Computed values

Compound & Space group & Functional & Result \\
\hline
AgAuTe₄ & P2/c, #13 & HSE06 & formation energy per atom -0.11 eV atom⁻¹ \\
CaAl₂Si₂O₇(OH)₂·H₂O & Cmcm, #63 & r2SCAN+rVV10 & cohesion energy 5.62 eV atom⁻¹ \\